Simulation summary

Zr2CSb2 [P-3m1] was studied in r2SCAN+rVV10, where its ΔHf equals -0.69 eV per atom.
Within hybrid DFT (HSE06), CdLi5O3 [P2/m, No. 10] is found to have a ΔHf of -1.65 eV per atom.
Within DFT (r2SCAN), Hf2CeO6 [Pca2_1, No. 29] is found to have a ΔHf of -3.71 eV per atom.
ScS2CN [P2_1/m, No. 11] was studied in r2SCAN+rVV10, where its ΔHf equals -0.94 eV per atom.
ZnSnTeO6 [P312] was studied in hybrid DFT (HSE06), where its ΔHf equals -1.26 eV per atom.
Within DFT (r2SCAN), BaN3I [I4/mmm, No. 139] is found to have a ΔHf of -0.79 eV per atom.
KNaZrTe3 [P21/m] was studied in r2SCAN+rVV10, where its ΔHf equals -1.10 eV per atom.
Within r2SCAN+rVV10, TlFeS2 [I-4m2] is found to have a ΔHf of -0.53 eV per atom.
Cs2PtI4 [P42/mnm] was studied in r2SCAN+rVV10, where its ΔHf equals -1.06 eV per atom.
Mn2Rh4SnSb [R-3m] was studied in DFT (r2SCAN), where its ΔHf equals -0.54 eV per atom.
rubidium aluminate [Fd-3m, No. 227] was studied in hybrid DFT (HSE06), where its ΔHf equals -2.60 eV per atom.
ReAlO5 [Cc, No. 9] was studied in DFT (r2SCAN), where its ΔHf equals -2.18 eV per atom.